r2SCAN+rVV10 run on Ag₂ZnSn(103) surface (space group P4/mmm) finished: surface formation energy = 0.79 J m⁻²
r2SCAN run on WCuSi₂ (space group P2₁) finished: ΔH_f = 0.01 eV atom⁻¹
r2SCAN run on Ag3RhHfO5 (space group P-1) finished: atomic volume = 14.0 Å3/atom
r2SCAN run on Mn₄Rh₂GaSi (space group P4̄m2) finished: density ρ = 8.09 g/cc, E_hull (compound itself excluded from the hull) = 3 meV per atom, atomization energy per atom = 4.41 eV atom⁻¹, D(E_F) = 0.29 per eV per atom
r2SCAN run on Cu2Zn2O3 (space group C2) finished: ΔH_f = -1.11 eV atom⁻¹
r2SCAN+rVV10 run on Pt₂SiS₄ (space group R3̄m) finished: total magnetic moment per atom = 0.00 Bohr magnetons per atom
r2SCAN+rVV10 run on Ti₄Te₅ (space group C2/m) (remark: the magnetic order is undecided) finished: maximum atomic magnetic moment μ_max = 1.29 Bohr magnetons, volume magnetization μ_0M = 0.21 T, abs(P(E_F)) = 77 %, energy by which FM order is favored over the best competing order = -7 meV per magnetic atom
PBEsol+DMFT at 600 K with U = 4.9 eV, J = 0.64 eV and a fixed double counting run on YFe2GaC (space group Cmcm), u: 4.9, j: 0.64, double counting: fixed, bands: pbesol, kelvin: 600 finished: percentage of magnetic-ion-derived states at the poorer edge of the DMFT gap E_g, reported as 0 if E_g is zero or set by a wide band = 0.00 %